First-principles data

clean (111) surface of iridium, gain peak (mostly the C-O stretch of CO bonded to three Ir) in the infrared difference spectrum (after less before, reacting groups only, field normal to the surface, 20 cm-1 line width) of the step CoCp(CO)2 → Co(C5H5)(CO)* + CO*, 1.0 nm² supercell
functional: r2SCAN+rVV10
remark: not checked against measurements; the product may have lower forms
ΔIIR gained per cell (equal-height single line): 43 km/mol

bare Mo(110), gain peak (mostly the antisymmetric C-H stretch of CH3 bonded to N) in the infrared difference spectrum (after less before, reacting groups only, field normal to the surface, 20 cm-1 line width) of the step NMe2* → MeN=CH2* + H* (earlier: NMe2 is adsorbed alone), 1.1 nm² cell
functional: r2SCAN+rVV10
remark: not checked against measurements; the product may have lower forms
ΔIIR gained per cell (equal-height single line): 4.4 km/mol

OH-terminated α-cristobalite SiO2(101) with 4.9 single Si-OH groups per nm², gain peak (mostly the O-H stretch of OH bonded to Hf and Si) in the infrared difference spectrum (after less before, reacting groups only, field normal to the surface, 20 cm-1 line width) of the step O-Hf(OMe)3* → O-HfH(OMe)2* + H2C=O (earlier: Hf(OMe)4 monomer binds at O-H and loses OMe as MeOH), 1.6 nm² supercell
functional: r2SCAN+rVV10
remark: not checked against measurements; the product may have lower forms
ΔIIR gained per cell (equal-height single line): 2.9 km/mol

OH/H-terminated AlN(10-10) (one OH on each surface Al, one H on each surface N), gain peak (mostly the O-H stretch of OH bonded to Al) in the infrared difference spectrum (after less before, reacting groups only, field normal to the surface, 20 cm-1 line width) of the step O-H* + MoO2Cl2 → O-MoO2Cl* + HCl, 0.9 nm² supercell
functional: r2SCAN+rVV10
remark: not checked against measurements; the product may have lower forms
ΔIIR gained per cell (equal-height single line): 19 km/mol

Si0.5Ge0.5(100)-(2×1):H (one H bonded to each dimer atom), gain peak (mostly the antisymmetric deformation of CH3 bonded to N) in the infrared difference spectrum (after less before, reacting groups only, field normal to the surface, 20 cm-1 line width) of the step Si-H* + Hf(NEtMe)4 → Si-Hf(NEtMe)3* + HNEtMe, 1.2 nm² supercell
functional: r2SCAN+rVV10
remark: not checked against measurements; one random arrangement of the alloy; the product may have lower forms
ΔIIR gained per cell (equal-height single line): 8.9 km/mol

Ru(0001), with a quarter layer of O in hcp hollows (2×2), gain peak (mostly the bend of CH bonded to two C and Pt) in the infrared difference spectrum (after less before, reacting groups only, field normal to the surface, 20 cm-1 line width) of the step Pt(MeCp)Me3 → C9H15Pt* + H* (Pt(MeCp)Me3 dissociates at a C-H bond of the ring's methyl), 1.0 nm² cell
functional: r2SCAN+rVV10
remark: not checked against measurements; the product may have lower forms
ΔIIR gained per cell (equal-height single line): 9.4 km/mol